Compound & Functional & Remark & Result \\
\hline
interface between MoPt2Si3 and SiGe(110) & r²SCAN & - & energy per unit interface area 0.72 J m-2 \\
tetragonal CuInS2(110)/cubic LaAlO3(110) interface & r2SCAN+rVV10 & - & work per unit area to separate the interface into two free surfaces 1.28 J m-2; shortest interatomic distance across the interface 2.26 angstrom; interface dipole 0.75 eV \\
Pnnm PtGe2(010) on R3m InGaZnO4(11-20) & r2SCAN+rVV10 & - & shortest interatomic distance across the interface 1.85 angstrom; interface dipole 0.53 eV \\
Hf-terminated SrHfO3(010)/Fe(110) interface & r2SCAN+rVV10 & - & interface spacing 2.02 angstrom \\
amorphous Hf0.7Ca0.3O1.7 on GaN & r2SCAN with hybrid band edges & a learned potential made the glass & hole tunneling barrier 1.087 eV \\
interface between Ni2Ge and InGaAs2(001) & r²SCAN & - & energy per unit interface area 0.77 J m-2 \\
P63mc ZnO(11-20) on I-42m Cu2CdSnTe4(101) & r2SCAN+rVV10 with HSE06 band edges & - & valence band offset Ev(ZnO) − Ev(Cu2CdSnTe4) -1.60 eV; conduction band offset Ec(ZnO) − Ec(Cu2CdSnTe4) 0.41 eV \\
AlAs0.125P0.875/GaP on AlP(110) & HSE06 with spin–orbit coupling & - & conduction band offset Ec(GaP) − Ec(AlAs0.125P0.875) 0.570 eV; valence band offset Ev(AlAs0.125P0.875) − Ev(GaP) -0.488 eV; computed band gap of AlAs0.125P0.875 2.119 eV; computed band gap of GaP 2.201 eV \\
hexagonal WN(0001)/hexagonal YCu5(0001) interface & r2SCAN+rVV10 & - & work per unit area to separate the interface into two free surfaces 4.97 J m-2; shortest interatomic distance across the interface 2.58 angstrom; ΔΦ (WN relative to YCu5) 0.62 eV \\
cubic Ni3Ge(111) on a cubic PbSe(111) substrate & r2SCAN+rVV10 with HSE06 band edges & this method failed a lab check: a barrier's change between two metals on one substrate & p-type Schottky barrier height 0.23 eV \\
orthorhombic MoP2(010)/t-HfO2(001) interface & r2SCAN+rVV10 & - & shortest interatomic distance across the interface 1.64 angstrom; interface dipole 0.76 eV \\
InSe(0001) (P63/mmc)/monoclinic LaNbO4(22-1) interface & r2SCAN+rVV10 & - & work per unit area to separate the interface into two free surfaces 0.38 J m-2; shortest interatomic distance across the interface 2.80 angstrom; interface dipole -0.03 eV \\